First-principles data

compound & space group & method & remark & E_f [eV per atom] \\
\hline
Bi2AuAlSe5 & P3m1 & DFT-PBEsol & doubtful: it includes the strain energy of another functional's geometry & -0.33 \\
BaSr2Ti3O9 & P-3m1 & DFT (r2SCAN) & - & -3.48 \\